At the RPBE//r²SCAN+rVV10 level, the etch step (*O)4Si + HF(g) + H2O(g) → (*O)3SiF + *OH + H2O(g) (HF breaking the Si-O back bond, with H2O as the proton's relay) on bare α-quartz SiO2(0001), closed by siloxane bridges (1.44 nm² cell) (remark: not checked against measurements) shows a combined adsorption energy E_ads of both molecules in the pre-reaction complex (negative if favourable) of -0.25 eV and a rxn energy (sep. reactants → sep. products, best site found) of -0.88 eV.